DFT results

Formula  Symmetry  Case  Functional  Remark  Result
O vacancy near the interface of SiO2 on Si0.25Ge0.75(001) at its own lattice constant  -  1.5 Å from interface 1 on the amorphous SiO2 side, site bound to 2 Si, Fermi energy at the Si0.25Ge0.75 valence band edge, chemical potential from molecular O2  HSE06  one site in one model; not checked against measurements  defect formation energy in charge state +1 6.49 eV; defect formation energy in charge state 0 4.56 eV
4-atom zinc nucleus on the clean TaC(100) surface  -  not reacted with the substrate  RPBE  the same calculation in r2SCAN+rVV10 missed its lab check  relative energy of the upright or heaped isomer with respect to the flat-lying isomer 0.31 eV
bare Al(111) surface  -  ordered monolayer of the phosphonic acid C10H6F17O3P (R-PO(OH)2 → RPO3H* + ½ H2, R = 1H,1H,2H,2H-perfluorodecyl), 2.9 molecules per square nanometre, with 1 in the computational cell  rev-vdW-DF2  not checked against measurements  substrate work function before coating 4.24 eV
Ir(111)-(2×2)-O (θ = 1/4, fcc sites)  -  O atom (bonded to C, and to Ir of the surface) of intact adsorbed EtCOOH, adsorbate coverage of 0.98 per nm²  r2SCAN ΔSCF on r2SCAN+rVV10 geometries  not checked against measurements; at best metastable, as a reacted form is lower  core-level O 1s binding-energy shift (relative to O bonded to C in gaseous EtCOOH, after adding the adsorbate-free surface's work function) -0.32 eV; initial-state part of the O 1s shift (relative to O bonded to C in gaseous EtCOOH, after adding the adsorbate-free surface's work function) 2.50 eV; final-state (screening) part of the O 1s shift (relative to O bonded to C in gaseous EtCOOH, after adding the adsorbate-free surface's work function) -2.82 eV
the aqueous half-reaction [Ru(NH3)3(H2O)4]⁴⁺ + e⁻ ⇌ [Ru(NH3)3(H2O)3]³⁺ + H2O  -  -  ωB97M-V/C-PCM//B3LYP-D4 with no outer waters and a literature proton hydration energy  the same calculation in ωB97M-V/SMD missed its lab check  standard reduction potential vs. SHE 3.83 V
otherwise adsorbate-free GaAs(110) surface  -  reaction H* + H* → H2(g) (recombinative desorption) at two top atoms that face each other across a trough (Ga-H and As-H), periodic surface cell, 1.35 nm²  RPBE//r2SCAN+rVV10  r2SCAN+rVV10 missed its lab check on barriers  ΔE‡ 0.56 eV; activation energy of the reverse reaction starting from the adsorbed products 1.00 eV
niobium metal  Im-3m  Li in an interstitial position  PBEsol on r2SCAN geometries  not checked against measurements  dissolution energy of Li, referenced to bulk Li 3.58 eV
fluorinated alpha-Al2O3(0001), 10.2 F/nm²  -  reaction Al* + F* + Hacac(g) → Al(acac)* + HF(g) at a top Al atom (originally bonded to 3 F and 3 O), rebuilt surface geometry, in-plane cell area 1.37 nm²  RPBE//r2SCAN+rVV10  not checked against measurements; the surface has many rebuilt forms, and lower ones may exist  ΔE_uptake of the ligand -0.83 eV
surface reaction Al(CH3)2Cl(ads) → Al(CH3)Cl(ads) + CH3(ads) on Al/Ni-terminated NiAl(110) with preadsorbed Ni at a coverage of 22.4 nm⁻²  -  cell cross-section 0.94 nm^2  RPBE//rev-vdW-DF2  the surface itself rearranges; the program warned about an electronic state; the layer rearranges into a higher form than its reference, and a lower one may exist  ETS − EIS, with the adsorbed reactant as initial state 0.76 eV
c-elemental silicon  -  complex of a substitutional Sb atom and F in an interstitial position, spin state with total moment 0 μB for defect charge +2 and 1 μB for defect charge +1  r2SCAN  one charge is never the lowest (negative U); the pair isn't bound at some charges; such energies were too low in their lab check  vertical electron photoionization energy of the defect in charge state +1 0.41 eV; vertical emission energy for radiative capture of a hole by the defect in charge state +1 0.36 eV
the reaction Al(N(CH3)2)* → Al* + N(CH3)2* on Al-terminated D023-ZrAl3(110)  -  -  harmonic transition-state theory on r2SCAN+rVV10//rev-vdW-DF2  the same calculation in rev-vdW-DF2 missed its lab check on barriers; the barrier may be too low, as DFT didn't follow the whole path  lg(k_fwd/s⁻¹) at 200 °C 6.2; lg(k_fwd/s⁻¹) at 300 °C 7.6; lg(k_fwd/s⁻¹) at 400 °C 8.6; log10 of the reverse rate constant in s⁻¹ at 300 °C, per site at unit coverages 2.1
Ga dangling bond backed by two As atoms and one O atom near the Al2O3 interface with the cation-terminated (001) face of In0.5Ga0.5As  -  0.5 Å into the In0.5Ga0.5As from interface 1, the upper cation-terminated (001) face of In0.5Ga0.5As against Al2O3, total charge 0, reaction: among the atoms of Ga• + HCl, a step that breaks As-In, In-O, O-Al and Cl-H and forms In-O, In-Cl, Ga-H and Al-O  LC-ωPBE  one path at one site in one model; not checked against measurements  final-state energy relative to the isolated neutral dangling bond and gas-phase HCl -0.83 eV
vitreous MgSiO3  -  reaction Si-O + H2 → Si-H + H-O of one molecule with one Si-O bond, at a representative 1.68 Å Si–O bond, with the attacked Si coordinated by 4 O, and the leaving O by 2 Si and 1 Mg at 90° and 154° to that bond  r2SCAN on r2SCAN+rVV10 geometries  the same calculation in r2SCAN+rVV10 missed its lab check on reaction energies; a learned potential made the glass; other bonds change too; the search is unsure in glasses with a metal  reaction energy ΔE referenced to the isolated molecule and the bare glass, negative if favorable 1.72 eV
amorphous-phase Ga2O3  -  Ga atom (bonded to 4 O; 3.02 Å from the defect) at an O vacancy (charge +2; the missing O was bonded to 3 Ga; nearest metals Ga at 2.1 Å, Ga at 2.2 Å, Ga at 3.0 Å, Ga at 3.1 Å and Ga at 3.3 Å)  HSE06 on r2SCAN geometries  such values missed their lab check; a learned potential made the glass  ⁷¹Ga QCC (C_Q) -19.6 MHz
the aqueous equilibrium [Hf(C2O4)2(OH)2(H2O)]²⁻ + C2H2O4 ⇌ [Hf(C2O4)3(H2O)2]²⁻ + H2O  -  ligand, in any protonation state: oxalate  PBE0-D3(BJ)/SMD//B3LYP-D4 with no outer waters  not checked against measurements, and ωB97M-V/SMD's mean absolute error on binding constants is 9.3 log units  log K at 25 °C 13.7
Al/Ru-terminated RuAl(110) with adsorbed RuF3  -  -  detailed balance with unit sticking on r2SCAN+rVV10//rev-vdW-DF2  the same calculation in rev-vdW-DF2 missed its lab check on binding energies; the slab's lower magnetic state isn't used  log10(k_des/s⁻¹) at 200 °C -35.6; log10(k_des/s⁻¹) at 300 °C -26.1; log10(k_des/s⁻¹) at 400 °C -19.4
all-amorphous HfO2-on-InGaZnO4 stack  -  Ga atom (bonded to 4 O at 1.80 to 1.90 Å; 2.4 Å from the defect's centre; 6.8 Å into the amorphous InGaZnO4 from the interface) at an O vacancy with added 2 H (charge +4; 5.5 Å into the amorphous InGaZnO4 from the interface) in a stack  r2SCAN ΔSCF on HSE06 geometries  atoms' shifts narrowly missed their lab check; one small model of the interface; includes a wider rearrangement of the stack; atoms move off their sites; the passivant doesn't stay bonded at the defect  Ga 2p BE shift (reference: mean peak position inside the amorphous InGaZnO4, defect absent) 0.84 eV
a-InGaZnO4 at a low density of 5.24 g/cm³  -  Ga atom (bonded to 4 O; 3.28 Å from the defect) at an O vacancy holding one H (charge -1; as H on metal; the missing O was bonded to 1 In, 1 Ga and 1 Zn; nearest metals Ga at 1.5 Å, Zn at 1.7 Å, In at 2.3 Å, Zn at 3.0 Å and Zn at 3.3 Å)  r2SCAN  not checked against measurements; a learned potential made the glass; it may ionize in a larger cell; metals trap two of the electrons, and in HSE06 such forms are almost never as stable as charge +1; without the cell's charged background, about 0.2 eV higher per unit of positive charge; with the core hole its sign may differ  initial-state Ga 1s core-level binding energy shift relative to the Ga average in the defect-free film -0.37 eV; change in the atom's initial-state Ga 1s binding energy on introducing the defect -0.08 eV
Ga-Zn-O in the amorphous phase (Ga:Zn at. ratio 2:1)  -  Zn atom (bonded to 4 O; 3.29 Å from the defect) at interstitial H (charge -1; as H on metal; nearest metals Ga at 1.5 Å, Ga at 3.3 Å, Zn at 3.3 Å, Ga at 3.3 Å and Ga at 3.4 Å)  r2SCAN  such values missed their lab check; a learned potential made the glass; usually not the lowest form at this charge; includes a lasting rearrangement of the glass  nuclear quadrupole coupling constant C_Q of ⁶⁷Zn 28.1 MHz; quadrupolar asymmetry parameter ηQ 0.63
aminated monoclinic HfO2(001), with 3.8 bridging NH2 and 3.8 bridging OH per nm²  -  recoil ejection of O from the surface, kick along the outward normal to the O atom, which has 3 O-Hf bonds to the surface and lies 2.63 Å below the highest atom, 1.06 nm² cell at 0 K  HSE06 on r2SCAN geometries  not checked against measurements  energy required to fully detach neutral O without re-optimisation of any atomic positions 9.49 eV
Pca2₁ Hf0.5Zr0.5O2 with Ge on 6.25% and Ce on 6.25% of the cation sites  -  no applied stress, one quasirandom Hf14Zr14Ge2Ce2O64 supercell, lowest-energy route found for polarity inversion of 32 f.u., path unconstrained  r2SCAN+rVV10  -  saddle-point volume per cation site 33.97 Å^3; theoretical VBM–CBM gap (at the transition state) 2.38 eV
SiO2 on 4H-SiC(0001) and (000-1)  -  Si atom (bonded to 3 C at 1.86 to 1.88 Å; 2.7 Å from the defect's centre; 0.9 Å into the 4H-SiC from the interface at the Si face (0001) of 4H-SiC) at interstitial H (charge 0; spin moment 1 μB; 1.2 Å into the amorphous SiO2 from the interface at the Si face (0001) of 4H-SiC) in a stack  HSE06 ΔSCF  atoms' shifts narrowly missed their lab check; one small model of the interface; the mean of any spin-split line; the frozen core made Si's shifts 12% too large in test molecules  Si 2p CLS vs. the same atom with the defect absent -0.39 eV
polar orthorhombic (Pca21) HfO2 with Li on 6.25% of the cation sites and compensating vacancies on 4.69% of the O sites  -  stress-free, one quasi-random Hf30Li2O61 cell  r2SCAN+rVV10  -  mean Bader charge on Li atoms 0.91 e; mean Bader charge on Hf atoms 2.72 e; mean Bader charge on O atoms -1.37 e
the gas-phase silylation Cu(iPr-amd) + SiHCl3 → Cu(SiCl3) + HiPr-amd  -  HiPr-amd: N,N'-diisopropylacetamidine, iPr-amd: N,N'-diisopropylacetamidinate  transition-state theory with Eckart tunneling on ωB97M-V//ωB97X-D3(BJ)  not checked against measurements; overstated, as the saddle lies below the reactants; the pair may be trapped as a complex  log10 of the high-pressure-limit rate constant (cm³ molecule⁻¹ s⁻¹) at 100 °C -11.7; log10 of the high-pressure-limit rate constant (cm³ molecule⁻¹ s⁻¹) at 200 °C -12.6; log10 of the high-pressure-limit rate constant (cm³ molecule⁻¹ s⁻¹) at 300 °C -13.1; log10 of the high-pressure-limit rate constant (cm³ molecule⁻¹ s⁻¹) at 400 °C -13.4